DFT results

crystal, space group, system, method, calculated VBM–CBM gap [eV]
K3BP2, "C2/c, monoclinic", "(110) face, 12.3 Å slab", HISS, 2.12